Simulation summary

[DFT (PBE)] trigonal HfSiO4 [P-3m1], P = 2 GPa: conduction-band effective mass = 0.80 m₀
[MACE-MPA-0 (machine-learned potential)] monoclinic intermetallic FePtNi2 [P2/m], under biaxial strain of +2.25% in the (010) plane: average volume per atom = 13 Å³/atom